Computed values

Compound; Symmetry; Case; Method; out-of-plane strain normal to (0001) [%]
W₂MoO₉; P3̄m1, No. 164; +1% isotropic strain within the (0001) plane; GGA-PBE; -1.142
In3GaSe3S; P3m1; -1% biaxial strain in the (0001) plane; PBE+D3(BJ); 0.664
GeY₂Sb₂Te₇; P3m1, No. 156; -1.5% isotropic strain within the (0001) plane; rev-vdW-DF2; 1.147
ordered W₀.₅Mo₀.₅S₂; P6̄m2, No. 187; -3% isotropic strain within the (0001) plane; PBE+D3(BJ); 1.035